compound & system & functional & remark & result \\
\hline
interstitial B at the coincidence interface of Si-terminated CoSi2(111) with bcc Ta(110) & areal solute density 1/1.22 nm⁻², commensurate 5:8 surface cells, θ = 24.7°, ε(Ta) = 0.5%, -1.5% & PBEsol & the same calculation in r2SCAN missed its lab check; an idealized interface, with no sites tried inside the Ta; it's nearly two separate defects in one place; on the faces it's nearly two separate defects; the conductor would break within itself first & solute-induced change in the work of separation per solute atom in the Rice-Wang model, solute on the Ta side after fracture (negative = embrittling) 0.06 eV \\
Mo at the Σ5 (310)/[001] symmetric tilt GB in body-centred cubic W & one segregated atom for every 0.79 nm² of boundary & r2SCAN & only its sign was checked against measurements & free-surface minus interface segregation energy per solute atom (Rice-Wang, negative = embrittling), with the most stable site on either fracture surface -0.33 eV; change in work of separation per unit area (solute at its most stable site on either fracture surface) -0.07 J/m2 \\
P substituting for Al at the coincidence interface of Al3Sc(111) with Si-terminated 3C-SiC(111) & one solute atom per 1.16 nm², matched at 4:13 surface cells, rotated by 13.9°, SiC strained by 4.1% and 4.1% & RPBE & the same calculation in r2SCAN missed its lab check; an idealized interface, with no sites tried inside the SiC; the conductor would break within itself first & free-surface minus interface segregation energy per solute atom (Rice-Wang, negative = embrittling), with the solute on the Al$_{3}$Sc fracture surface -0.12 eV \\
Y at the Σ13 symmetric tilt grain boundary of bcc Mo with boundary plane (431) and tilt axis [-111] & one segregated atom for every 1.01 nm² of boundary & PBEsol & only its sign in r2SCAN was checked against measurements & free-surface minus interface segregation energy per solute atom (Rice-Wang, negative = embrittling), with the most stable site on either fracture surface -1.53 eV \\
Cu Σ5 (001) twist GB (fcc) with Ta & one segregated atom for every 0.64 nm² of boundary & RPBE & only its sign in r2SCAN was checked against measurements & free-surface minus interface segregation energy per solute atom (Rice-Wang, negative = embrittling), with the most stable site on either fracture surface 0.20 eV \\
Mn occupying an interfacial Si site in the coincidence-matched Si-terminated CoSi$_{2}$(111)/Ru(0001) heterostructure & areal solute density 1/0.86 nm⁻², commensurate 7:13 surface cells, θ = 5.2°, ε(Ru) = 2%, 2% & r2SCAN & this method missed its lab check; an idealized interface, with no sites tried inside the Ru; the conductor would break within itself first & free-surface minus interface segregation energy per solute atom (Rice-Wang, negative = embrittling), with the solute on the CoSi$_{2}$ fracture surface -0.41 eV; change in interfacial work of separation ΔW$_{sep}$ per area, solute on the CoSi$_{2}$ side after fracture -0.08 J/m2 \\
C54 TiSi$_{2}$(001)/TaN(0001) (WC type, Ta-terminated) coincidence interface with Mn at a substitutional Si site & 1 solute atom/1.38 nm², supercell matching 7:19 surface cells, rotation θ = 4.2°, ε(TaN) = -1.2%, -1.8%, with a < b < c & PBEsol & the same calculation in r2SCAN missed its lab check; an idealized interface, with no sites tried inside the TaN; may depend strongly on the coverage; the conductor would break within itself first & free-surface minus interface segregation energy per solute atom (Rice-Wang, negative = embrittling), with the solute on the TiSi$_{2}$ fracture surface 0.36 eV \\
Ta substituting for Al at the coincidence interface of NiAl(110) with Ru(0001) & one solute atom per 0.93 nm², matched at 8:15 surface cells, rotated by 30°, Ru strained by -0.2% and -2.2% & r2SCAN & this method missed its lab check; an idealized interface, with no sites tried inside the Ru; the conductor would break within itself first & free-surface minus interface segregation energy per solute atom (Rice-Wang, negative = embrittling), with the solute on the NiAl fracture surface 0.28 eV; change in interfacial work of separation ΔW$_{sep}$ per area, solute on the NiAl side after fracture 0.05 J/m2 \\
Cu at the coincidence interface of Rh(111) with TiN(001) & one solute atom per 1.00 nm², matched at 16:11 surface cells, rotated by 4.3°, TiN strained by 2.4% and -0.8% & r2SCAN & this method missed its lab check; an idealized interface, with no sites tried inside the TiN; the host has moments that may be an artifact; may not be fully relaxed & solute-induced change in the work of separation per solute atom in the Rice-Wang model, solute on the Rh side after fracture (negative = embrittling) -0.12 eV; change in work of separation per area for cleavage that leaves the solute on rhodium -0.02 J/m2 \\
B replacing Si at the Σ3 (111)[1-10] symmetrical tilt grain boundary in C1 NiSi$_{2}$ & one segregated atom for every 0.88 nm² of boundary & PBEsol & not checked against measurements & Rice-Wang change in cleavage work per impurity atom (negative when embrittling), impurity left in place on cleavage -0.04 eV \\
Rh Σ5 (001) twist GB (fcc) with Hf & one segregated atom for every 0.72 nm² of boundary & RPBE & only its sign in r2SCAN was checked against measurements & free-surface minus interface segregation energy per solute atom (Rice-Wang, negative = embrittling), with the most stable site on either fracture surface 0.11 eV \\
Ru(0001)/β-Si$_{3}$N$_{4}$(0001) CSL heterointerface containing Cl & area per solute 1.58 nm², supercell with 25:3 surface cells, rotation angle 30°, in-plane strains in Si$_{3}$N$_{4}$ of 2.6% and 2.6% & PBEsol & the same calculation in r2SCAN missed its lab check; an idealized interface, with no sites tried inside the Si3N4; the fracture surfaces are metastable; includes a transfer of charge that parted faces wouldn't have & free-surface minus interface segregation energy per solute atom (Rice-Wang, negative = embrittling), with the solute on the Si$_{3}$N$_{4}$ fracture surface -2.18 eV \\